MoPt4 (space group I4/m, no. 87) was studied in MEAM (force field) (remark: without LO-TO splitting), where its highest zone-center phonon equals 189 cm⁻¹. ZrAl2 (space group P6/mmm, no. 191) (ε_[1-100] = -3%, uniaxial) was studied in vdW-DF3-opt2 (remark: without LO-TO splitting), where its highest zone-center phonon equals 435 cm⁻¹. half-Heusler ZrCoAs (+2.4% (001) biaxial strain) was studied in HSE06 (remark: without LO-TO splitting), where its highest zone-center phonon equals 255 cm⁻¹. Within PBEsol, CaCd2Sb2 (space group P-3m1, no. 164) (at 2 GPa) (remark: without LO-TO splitting) is found to have a highest zone-center phonon of 176 cm⁻¹. CoNiTe2O2 (space group P4mm) (+1.2% biaxial strain in the (001) plane) was studied in PBEsol (remark: without LO-TO splitting), where its highest zone-center phonon equals 551 cm⁻¹. KCdSbCl6 (space group P312) (-3% biaxial strain in the (0001) plane, other dimensions held) was studied in PBEsol (remark: without LO-TO splitting), where its highest zone-center phonon equals 256 cm⁻¹. CoGe2 (space group Cmce) (+3% biaxial strain in the (100) plane) was studied in r²SCAN (remark: without LO-TO splitting), where its highest zone-center phonon equals 278 cm⁻¹. Within r²SCAN, SbAlF6 (space group R-3, no. 148) (remark: without LO-TO splitting) is found to have a highest zone-center phonon of 595 cm⁻¹. InGaZnO4 (space group R3m, no. 160) (at 5 GPa) was studied in r²SCAN (remark: without LO-TO splitting), where its highest zone-center phonon equals 674 cm⁻¹. Within r²SCAN, La3In2Ga (space group P-3m1, no. 164) (ε_[11-20] = -1.5%, uniaxial) (remark: without LO-TO splitting) is found to have a highest zone-center phonon of 142 cm⁻¹. CGe2Si5 (space group P3m1) (+1.5% shear strain between [11-20] and [1-100]) was studied in MACE-MPA-0 (machine-learned potential) (remark: without LO-TO splitting), where its highest zone-center phonon equals 474 cm⁻¹. Within PET-MAD-S 1.6 (machine-learned potential), Cd5ZnS5Se (space group P3m1, no. 156) (remark: without LO-TO splitting) is found to have a highest zone-center phonon of 319 cm⁻¹.